low-density non-crystalline InGaZnO4 (mass density 5.53 g/cm³), Ga atom (bonded to 4 O; 3.27 Å from the defect) at interstitial H (charge +1; as a hydroxyl; nearest metals Ga at 2.4 Å, In at 2.7 Å, Ga at 2.8 Å, Zn at 2.9 Å and Ga at 2.9 Å) | LAK on r2SCAN geometries (remark: such values missed their lab check; a learned potential made the glass) | ⁷¹Ga C_Q -11.2 MHz